DFT results

| formula | symmetry | theory | result |
|---|---|---|---|
| rhombohedral F6GeMn | R-3 | r²SCAN+rVV10 | magnetic moment 0.00 μB per atom |
| monoclinic Ag2Al4Te7 | C2 | r2SCAN | volume 31.6 Å³ per atom |